Computed values

Q: What does r²SCAN give for a thin film exposing the (001) face of Na2TiO3 (about 8 Å thick, with K for the outermost Na)?
A: The electron affinity is 0.46 eV.

Task: estimate the TM result for a neutral tin-site vacancy (V_{Sn}) (site 1 of 2) in Pb3CdSn2Te6 (Pm) (24-atom cell).
Answer: density of states within about 0.4 eV of the Fermi level 0.294 states/eV per atom

Task: estimate the HSE12 result for the (100) facet of Fr2NbSeBr5 (I4mm) (15.1 Å film).
Answer: electron affinity 4.18 eV

Task: estimate the LDA result for a 2D slab of BiNO4 (Aem2) (2 layers).
Answer: ionization potential 8.30 eV

Q: What does r²SCAN give for the (010) facet of CaBiS2Br (C2/m) (6.0 Å film)?
A: The electron affinity is 3.86 eV.

Q: What does PBEsol+DMFT give for a thin film exposing the (10-10) face of RhPdAs (about 11 Å thick (on the ordered crystal's own axes), with Ni for the outermost Pd)?
A: The largest lasting moment of a d shell in the paramagnet is 0.145 μB, the largest instantaneous moment of a d shell is 1.183 μB and the mass enhancement of the quasiparticles is 1.256.

Q: What does optB88-vdW give for a neutral Tc vacancy in TcBr3 (Pmmn) (32-atom cell, Br-rich)?
A: The formation energy is -2.03 eV.

Task: estimate the r²SCAN result for the (001) facet of Ti2Nb2C3 (C2/m) (15.8 Å film).
Answer: mean distance to the nearest neighbour 2.108 Å, distance between the film's outermost nuclei 14.23 Å and shortest distance between two atoms 2.036 Å

Q: What does PBEsol give for Ti2IrGe2 (C2/m)?
A: The volume is 15.8 Å³/atom.

Q: What does r²SCAN give for a neutral selenium-on-arsenic antisite defect (Se_{As}) in ordered Sc3AsTe1.5Se0.5 (C2/m) (36-atom cell)?
A: The mean outward shift of the defect site's first shell of neighbours is 0.049 Å and the largest shift of a host atom is 0.067 Å.

Task: estimate the HISS result for the (001) facet of GeTe (P4/m) (9.9 Å film).
Answer: calculated band gap 1.40 eV
As measured, bulk GeTe (R3m) has an optical gap of 0.5 eV.

Task: estimate the r²SCAN result for a neutral silicon-site vacancy (V_{Si}) in PtPdSi (Pnma) (24-atom cell).
Answer: mean outward shift of the defect site's first shell of neighbours -0.011 Å and largest shift of a host atom 0.151 Å

Task: estimate the PBEsol result for the (10-10) facet of ZrNb2CN2 (P-3m1) (8.2 Å film).
Answer: work function 4.09 eV

Q: What does r2SCAN+SOC give for a neutral Ti vacancy in Ti2SnN (P63/mmc) (32-atom cell, from the pure elements)?
A: The formation energy is 2.04 eV.

Q: What does optB88-vdW give for ordered Hg0.6Zn0.4Te (C2)?
A: The formation energy is -0.23 eV/atom.

Task: estimate the r²SCAN result for germanium-site gallium (Ga_{Ge}) in V4GeSe8 (F-43m) (1 in 4).
Answer: lattice constant a 10.36 Å, mean distance from the doped site to its 4 nearest neighbours 2.468 Å and change in volume per atom -0.462 %

Task: estimate the r2SCAN-L result for Cr2Fe5 (I4/mmm).
Answer: density of states within about 0.2 eV of the Fermi level 0.740 states/eV per atom, spin polarisation near the Fermi level 27.72 % and largest spin moment on one atom 2.470 μB

Q: What does r²SCAN give for ordered Sr0.75Ca0.25ZnO2 (Pm)?
A: The energy of mixing from SrZnO2 and CaZnO2 in the Pnma structure is 10.10 meV/atom.

Task: estimate the PBEsol result for a neutral ytterbium-site vacancy (V_{Yb}) in YbPt2 (Fd-3m) (24-atom cell, Yb-rich).
Answer: formation energy 3.29 eV

Task: estimate the r²SCAN result for VMoN2 (P-6m2).
Answer: formation energy -0.90 eV/atom

Task: estimate the r²SCAN result for Hf3Ag2 (I4/mmm).
Answer: density 12.53 g/cm³, mean distance to the nearest neighbour 2.913 Å and mean distance from Hf to its 8 nearest neighbours 3.022 Å

Task: estimate the PBEsol result for MnGa12 (Im-3).
Answer: volume 16.0 Å³/atom

Task: estimate the HSE06 result for the (100) facet of Ag3BrI2 (Imm2) (11.3 Å film) (remark: doubtful: it includes the strain energy of another functional's geometry).
Answer: surface energy 0.11 J/m2

Q: What does r²SCAN give for Ge substituting for Sn (3-fold site) in alpha-SnF2 (C2/c) (6.25% Ge)?
A: The calculated widest gap near the Fermi level is 3.455 eV and the calculated gap between filled and empty levels is 3.455 eV.

Q: What does PBEsol give for Sc3Ir2Cu (Cmmm)?
A: The lowest optical phonon at the zone centre (negative if imaginary) is 48.73 cm⁻¹.

Q: What does r2SCAN+D3(BJ) give for SiGe3S4 (C2)?
A: The electron effective mass is 0.18 m_e.

Task: estimate the r²SCAN result for CsRbVF2Br4 (I-4m2).
Answer: volume 31.6 Å³/atom

Q: What does HSE06 give for KCNSe (P21/c)?
A: The calculated widest gap near the Fermi level is 4.674 eV and the calculated gap between filled and empty levels is 4.674 eV.

Task: estimate the PBEsol result for a neutral Ge vacancy in Ag3GeS4 (Pmn21) (32-atom cell, from the pure elements).
Answer: formation energy 1.80 eV

Q: What does r²SCAN give for Al4N3P (P3m1)?
A: The volume is 12.4 Å³/atom.

Q: What does r²SCAN give for Sr2CuSi2O7 (P-421m)?
A: The calculated gap between filled and empty levels is 1.077 eV.

Q: What does r2SCAN+rVV10 give for silicon-site zinc (Zn_{Si}) in ε-FeSi-type NiSi (1 in 16)?
A: The substitution energy is -0.89 eV.